Calculated properties

When Cl substituting for Se (site 1 of 3) in HgZn3Se4 [Pmn21] (1 in 16) is calculated with HSE06, the calculated widest gap near the Fermi level is 1.440 eV and the calculated gap between filled and empty levels is 0.000 eV.
When Ge_Zn^{×} in rhombohedral ZnGeN2 (zinc germanium nitride) [#160] (28 atoms/cell) is calculated with PBE0 (remark: doubtful), the calculated widest gap near the Fermi level is 0.778 eV and the calculated gap between filled and empty levels is 0.778 eV. In the lab, undoped ZnGeN2 (Pna21) shows a band gap of 3.2 eV.
When V_Se^{×} (7-fold site) in monoclinic Cs2SrPb2Se4 [#12] (27 atoms/cell) is calculated with HSE06, the calculated widest gap near the Fermi level is 0.882 eV and the calculated gap between filled and empty levels is 0.842 eV.
When Zr_Ga in tetragonal Ga2Se2Te [#109] (1/12 substitution) is calculated with HSE06, the calculated widest gap near the Fermi level is 1.636 eV, the calculated gap between filled and empty levels is 0.000 eV, the net spin moment of the cell is 1 μB and the largest spin moment on one atom is 0.558 μB.
When a vanadium atom occupying a Ge lattice site in α-quartz germanium dioxide [#152] (1/9 substitution) is calculated with DD-r2SCANH, the calculated widest gap near the Fermi level is 5.435 eV, the calculated gap between filled and empty levels is 5.435 eV, the net spin moment of the cell is 1 μB and the largest spin moment on one atom is 0.820 μB. In the lab, undoped GeO2 (hexagonal, quartz type, P3121) shows a band gap of 6.6 eV.
When Ir_Nb in palmierite-type Ba3Nb2O8 (1/4 substitution) is calculated with HSE06, the calculated widest gap near the Fermi level is 2.491 eV and the calculated gap between filled and empty levels is 2.491 eV.
When Br_Te (site 1 of 6) in trigonal CdZn2Te3 [#156] (1/18 substitution) is calculated with PBEsol, the calculated widest gap near the Fermi level is 0.467 eV and the calculated gap between filled and empty levels is 0.000 eV.
We ran HSE06 on Pb_Ga in monoclinic In2GaN3 [#9] (1/6 substitution) and found that its calculated widest gap near the Fermi level is 0.830 eV and its calculated gap between filled and empty levels is 0.000 eV.